Computed values

NiRb2S2 in Immm, #71, As substitutional on S (As_S), 12.5% As | DFT (LDA) | calculated E_LUMO − E_HOMO: 0.087 eV
SnPb2S2Te in P3m1, #156, neutral Te-on-Pb antisite defect (Te_Pb) (site 2 of 4), 36-atom cell | DFT (PBEsol) | calculated E_LUMO − E_HOMO: 0.039 eV
SnGe in P21, neutral Sn vacancy (site 2 of 3), 24-atom cell | hybrid DFT (HSE06) | calculated E_LUMO − E_HOMO: 0.000 eV
ZnCd5Se2Te4 in P3m1, #156, Br substitutional on Te (Br_Te) (site 2 of 4), 1 in 16 | DFT (LDA) | calculated E_LUMO − E_HOMO: 0.000 eV
rock-salt magnesium selenide, Te substitutional on Mg (Te_Mg), 1 in 27 | DFT (r2SCAN) | calculated E_LUMO − E_HOMO: 0.915 eV
Hg2Cd2SeTe3 in Pmm2, #25, As substitutional on Te (As_Te) (site 1 of 2), 1 in 12 | DFT (PBEsol) | calculated E_LUMO − E_HOMO: 0.000 eV
SnLiAs in R-3m, #166, Ge substitutional on As (Ge_As), 25% Ge | hybrid DFT (HSE06) | calculated E_LUMO − E_HOMO: 0.000 eV
tetradymite-type Sb2SeTe2 in R-3m, Si substituting for Sb, 1 in 14 | vdW-DF-C09 | calculated E_LUMO − E_HOMO: 0.000 eV
Sn3GeO8 in Cm, neutral Sn vacancy (site 2 of 3), 36-atom cell | r²SCANh | calculated E_LUMO − E_HOMO: 1.034 eV | total magnetic moment per cell: 4 μB | maximum spin magnetic moment on a single atom: 0.845 μB
Nb2RuSi2 in C2/m, neutral H interstitial, 30-atom cell | TM | calculated E_LUMO − E_HOMO: 0.000 eV
In7P5Sb2 in P1 | r²SCAN-L | calculated E_LUMO − E_HOMO: 0.176 eV
AlGa7AsSb7 in R3m, #160, neutral Al-on-Ga antisite defect (Al_Ga) (site 2 of 7), 48-atom cell | hybrid DFT (HSE06) | calculated E_LUMO − E_HOMO: 0.068 eV